r2SCAN + spin-orbit coupling gives hole carriers in monoclinic barium zirconium oxide (BaZr2O5) (space group C2/m) a peak relaxation-time-normalized power factor at room temperature of 4.7 ×10¹⁰ W/(m K² s), a peak relaxation-time-normalized power factor at 600 K of 9.3 ×10¹⁰ W/(m K² s) and a peak relaxation-time-normalized power factor at 900 K of 17 ×10¹⁰ W/(m K² s).
r2SCAN+rVV10 and r2SCAN gives Th3P4-type Th3As4 an average longitudinal optical (LO) phonon energy of 25 meV.